r2SCAN+rVV10 gives Fm-3m TiN(100) on I-4 ZnAl2Se4(100) (remark: this method failed a lab check: work of separation) a work of interfacial separation of 0.344 J/m².
r2SCAN+rVV10 predicts that Ti9Se2(010) on a cubic TaN(100) substrate has a work of interfacial separation of 2.81 J/m², a minimum distance across the interface d_min of 2.00 Å and a work function difference (film minus the substrate) of 0.878 eV.
r2SCAN+rVV10 with HSE06 band edges predicts that ScN(100)/HfPdSn(100) has a barrier height for holes going from the film to the substrate of -0.231 eV and a barrier height for electrons going from the substrate to the film of 0.112 eV.
r2SCAN+rVV10 with HSE06 band edges gives P63/mmc AuSn(10-11) on Fm-3m MgO(100) (remark: this method failed a lab check: a barrier's change between two metals on one substrate) an Ec − EF at the interface of 4.05 eV and an EF − Ev at the interface of 2.65 eV.
an estimate of the branch point (r2SCAN) gives InS (space group Pnnm, #58) a charge neutrality level above the VBM of 0.82 eV.
r2SCAN+rVV10 gives Cu(100) on a K2S(110) substrate, fit 3 (remark: this method failed a lab check: work of separation) a work of interfacial separation of 0.821 J/m².
r2SCAN+rVV10 gives PrBr3(10-11) on a Ge(100) substrate a work of interfacial separation of 0.526 J/m², a minimum distance across the interface d_min of 2.68 Å and an interface dipole potential of 0.233 eV.
r2SCAN+rVV10 predicts that triclinic HfZrO4(001) [baddeleyite (001)] on a GeSb2Te4(0001) substrate has a work of interfacial separation of 0.346 J/m², a minimum distance across the interface d_min of 3.12 Å and an interface dipole potential of 0.249 eV.
r2SCAN+rVV10 with HSE06 band edges gives CaZrO3(100)/La2Zr2O7(110) a barrier height for holes going from the film to the substrate of -0.640 eV and a barrier height for electrons going from the substrate to the film of -0.554 eV.
HSE06 + spin-orbit coupling gives the InxGa1−xAs (x = 0.5625)/In0.4375Al0.5625As0.75P0.25 heterojunction (substrate: InP(001)) a barrier height for electrons going from the first layer to the second layer of 0.721 eV, a barrier height for holes going from the first layer to the second layer of 0.348 eV, a calculated energy gap of the first layer of 0.601 eV and a calculated energy gap of the second layer of 1.67 eV.
r2SCAN+rVV10 with HSE06 band edges gives SrMg2Bi2(0001)/InGaAs2(100) [zincblende (110)] a barrier height for holes going from the film to the substrate of 0.679 eV and a barrier height for electrons going from the substrate to the film of 0.684 eV.
r2SCAN+rVV10 gives Fm-3m Au(111) on R-3 ZnGeO3(0001) (remark: this method failed a lab check: work of separation) a work of interfacial separation of 1.00 J/m².
HSE06 + spin-orbit coupling predicts that the Si1−xGex (x = 0.65625)/Si1−xGex (x = 0.34375) heterojunction (substrate: Si0.59375Ge0.40625(110)) has a barrier height for electrons going from the first layer to the second layer of -0.119 eV, a barrier height for holes going from the first layer to the second layer of 0.292 eV, a calculated energy gap of the first layer of 0.840 eV and a calculated energy gap of the second layer of 1.01 eV.
r2SCAN+rVV10 with HSE06 band edges gives P2/c InNbO4(110) on P-62m NaO(10-10) a barrier height for holes going from the film to the substrate of -2.92 eV and a barrier height for electrons going from the substrate to the film of -2.03 eV.
r2SCAN+rVV10 gives a GaS/TiNBr van der Waals heterostructure a binding energy per unit area of 11.5 meV/Å^2, an interlayer distance d of 3.48 Å and an interface dipole energy of 0.0105 eV.
r2SCAN+rVV10 predicts that CaTi2O4(021) on a Ba2SnO4(001) substrate, fit 2 (remark: this method failed a lab check: work of separation) has a work of interfacial separation of 1.71 J/m².